Calculated properties

At the r²SCAN level, one Si atom replacing C in the vicinity of the SiO2/4H-SiC(1-100) interface (0.2 Å from interface 2 in a-SiO2, coordinated by 1 O and 3 Si) (remark: one site in one model; one charge is only metastable; its depth differs with its charge; the same calculation in HSE06 missed its lab check) shows a +2/+1 trap level above the valence band edge of 4H-SiC of -0.25 eV.